Computed values

- MoSTe on WSSe: r²SCAN+rVV10 with HSE06 band edges conduction band offset of MoSTe with respect to WSSe 0.0302 eV